- indium gallium nitride (In2GaN3) [Cc]: DFT-r2SCAN donor level depth EC − ED (hydrogenic model) 4.6 meV, effective Bohr radius of a hydrogenic donor 119.5 Å, static relative permittivity εr screening a point charge 13.3